First-principles data

Formula	Symmetry	Functional	Result	expt.
Cs2MgS4Si	Fddd	HSE06	calculated direct gap E_g^dir 4.37 eV; mass density 2.83 g/cm^3	-
Ag2O3	Fdd2	r2SCAN	calculated direct gap E_g^dir 0.89 eV	-
GeSSe	P2_1/c	HSE06	calculated direct gap E_g^dir 2.94 eV; calculated energy gap including spin-orbit interaction 2.58 eV	-
Zn3MoN4	Pmn21	HSE06	calculated direct gap E_g^dir 3.56 eV; calculated energy gap including spin-orbit interaction 3.28 eV	-
CrMo2O15W2	P-1	r2SCAN+rVV10	calculated direct gap E_g^dir 2.11 eV	-
AlGeSe	R-3m	HSE06	calculated direct gap E_g^dir 1.07 eV	-
Al4C4Zr	P-3m1	HSEsol	calculated direct gap E_g^dir 1.21 eV; calculated energy gap including spin-orbit interaction 0.32 eV; mass density 3.93 g/cm^3; E_hull (compound itself excluded from the hull) 25 meV atom⁻¹	-
InSCl	F-43m	HSE06	calculated direct gap E_g^dir 2.93 eV; calculated energy gap including spin-orbit interaction 2.91 eV	-
NaTl4In5Se10	R-3m	HSE06	calculated direct gap E_g^dir 1.27 eV; calculated energy gap including spin-orbit interaction 0.58 eV	-
AlLiMgNb6O11	P2_1/m	r2SCAN	calculated direct gap E_g^dir 0.48 eV	-
Hg2InKS4	I222	r2SCAN	calculated direct gap E_g^dir 2.30 eV	-
As6H8Mn7O20	R-3	r2SCAN+U+rVV10	calculated direct gap E_g^dir 2.56 eV	-
AlInSb2	P-4m2	r2SCANh	calculated direct gap E_g^dir 1.43 eV; mass density 5.02 g/cm^3; E_hull (compound itself excluded from the hull) 9 meV atom⁻¹	-
S7Se2	P3_121	HSE06	calculated direct gap E_g^dir 2.85 eV	-
beta-GaN	-	HSE06	calculated direct gap E_g^dir 3.00 eV; calculated energy gap including spin-orbit interaction 3.00 eV	band gap 3.3 eV (zincblende, 0 K), band gap 3.3 eV (zincblende, direct)
TlY(C2O4)2·4H2O	I4_1/a	HSE06	calculated direct gap E_g^dir 4.10 eV; calculated energy gap including spin-orbit interaction 4.07 eV	-